Formula & Space group & Theory & Mean atomic volume [Å3/atom] \\
\hline
orthorhombic Hg$_{3}$SSe$_{2}$ & Imm2 & PET-MAD-S 1.6+D3(BJ) (machine-learned potential) & 28.0 \\